{"formula": "SnPbSi6", "sg": "R3m", "xc": "PET-OMAD-S (machine-learned potential)", "formation energy per atom [eV atom⁻¹]": 0.2}
{"formula": "MgIn2GeO6", "sg": "P-6m2", "xc": "MACE-MPA-0 (machine-learned potential)", "G_VRH [GPa]": 47.80, "polycrystalline Young's modulus (Hill) [GPa]": 128.6, "elastic stiffness c11 [GPa]": 211.2, "elastic stiffness c12 [GPa]": 145.5, "elastic stiffness c13 [GPa]": 100.4, "elastic stiffness c33 [GPa]": 164.9}
{"formula": "hcp Al", "sg": "P63/mmc", "case": "started as hcp", "experiment": "Al (fcc, Fm-3m): bulk modulus 76 GPa (298 K, from elastic constants)", "xc": "DFT (PBEsol)", "bulk elastic modulus [GPa]": 79}
{"formula": "SnSi7", "sg": "Amm2", "case": "+1% biaxial strain in the (001) plane", "xc": "LAK", "V/N [Å3/atom]": 22}
{"formula": "Mg2SnSiN4", "sg": "Aem2", "xc": "PET-OMat-S+D3(BJ) (machine-learned potential)", "bulk elastic modulus [GPa]": 143}
{"formula": "Zn3Ga2O6", "sg": "R3m", "case": "+4.5% shear strain between [11-20] and [1-100]", "xc": "DFT-LDA", "harmonic average of the effective mass of holes over crystal directions [m_e]": 0.868}
{"formula": "AlBAs2", "case": "sheet", "xc": "DFT (PBEsol)", "avg. NN distance rNN [Å]": 2.056, "out-of-plane distance between the outermost atoms [Å]": 0.000, "lattice parameter along the a axis [Å]": 3.646, "cell length b [Å]": 6.580, "average distance from the As site to its first coordination shell [Å]": 2.008}
{"formula": "BiP4TaO10", "sg": "Pc", "xc": "MACE-MPA-0 (machine-learned potential)", "V/N [Å3/atom]": 15}
{"formula": "Sc2Ge2Se5", "sg": "P-3m1", "xc": "rev-vdW-DF2", "calculated lowest direct bandgap [eV]": 0.780}
{"formula": "ordered Ga0.5Al0.5P", "sg": "P3m1", "xc": "SevenNet-l3i5+D3(BJ) (machine-learned potential)", "remark": "without LO-TO splitting", "highest phonon wavenumber at q = 0 (without LO–TO splitting) [cm⁻¹]": 422}
{"formula": "ordered Ga0.6Al0.4P", "sg": "R3m", "xc": "DFT-LDA", "V/N [Å3/atom]": 20}
{"formula": "gamma titanium aluminide", "case": "P = 6 GPa", "experiment": "TiAl (tetragonal P4/mmm): a = 2.826, c = 4.074 Å (phase in multiphase Dy-doped Ti-Al alloy, XRD Rietveld refinement); TiAl (γ, L1_0, P4/mmm) at ambient pressure: density 3.837 g/cm³", "xc": "DFT (PBE)", "lattice parameter along the a axis [Å]": 2.780, "c lattice constant [Å]": 3.999, "ρ [g/cm3]": 4.022, "avg. NN distance rNN [Å]": 2.780, "shortest bond length from Ti to its first coordination sphere [Å]": 2.780, "d_max from Ti to its first coordination shell [Å]": 2.804}